DFT results

Zr2P2ClBr, 2D slab by DFT (PBEsol) => lowest Γ-point phonon frequency excluding acoustic modes (imaginary reported as negative) 38.99 cm⁻¹
PbZnTe2 (P-4m2) by DFT (PBE) => lowest Γ-point phonon frequency excluding acoustic modes (imaginary reported as negative) 33.99 cm⁻¹
Ba2OCl2 (Ibam) by vdW-DF-cx => lowest Γ-point phonon frequency excluding acoustic modes (imaginary reported as negative) 70.92 cm⁻¹
rutile SnO2 by DFT-LDA => lowest Γ-point phonon frequency excluding acoustic modes (imaginary reported as negative) 58.73 cm⁻¹
Sn3PtS8 (R-3m), +1.6% biaxial strain in the (0001) plane, other dimensions held by DFT (PBEsol) => lowest Γ-point phonon frequency excluding acoustic modes (imaginary reported as negative) 65.29 cm⁻¹
ZrTi2 (P6/mmm), (0001) in-plane biaxial strain of +0.5% by EAM (force field) => lowest Γ-point phonon frequency excluding acoustic modes (imaginary reported as negative) -62.80 cm⁻¹
Mg3ZnO4 (Pm-3m) by DFT (PBEsol) => lowest Γ-point phonon frequency excluding acoustic modes (imaginary reported as negative) 182.2 cm⁻¹, one-third of the trace of the high-frequency dielectric tensor 3.713, n∞ (orientational average) 1.927, refractive index difference ne − no 0.000
cubic perovskite CaMoO3 (Pm-3m), P = 6 GPa by DFT (PBEsol) => lowest Γ-point phonon frequency excluding acoustic modes (imaginary reported as negative) 38.64 cm⁻¹
Ge3Si (R3m), (0001) in-plane biaxial strain of -2.25% by Tersoff (force field) => lowest Γ-point phonon frequency excluding acoustic modes (imaginary reported as negative) 125.0 cm⁻¹
wurtzite InAs, under uniaxial strain of -2% in the [1-100] direction by PET-OMAD-S (machine-learned potential) => lowest Γ-point phonon frequency excluding acoustic modes (imaginary reported as negative) 38.03 cm⁻¹
La4Y2O9 (R3) by DFT (r2SCAN) => lowest Γ-point phonon frequency excluding acoustic modes (imaginary reported as negative) 87.11 cm⁻¹
ScInN2 (R-3m) by DFT (PBEsol) => lowest Γ-point phonon frequency excluding acoustic modes (imaginary reported as negative) 133.2 cm⁻¹, one-third of the trace of the high-frequency dielectric tensor 9.109